Computed values

Crystal	Symmetry	System	Theory	Lowest optical phonon at the zone centre (negative if imaginary) [cm⁻¹]
RhPt2Zn	Cmmm	-3% biaxial strain in the (001) plane	DFT-PBEsol	75.03
Ga₂BiSbO₈	Immm	with the lattice vectors of Al₂BiSbO₈	DFT-PBEsol	44.90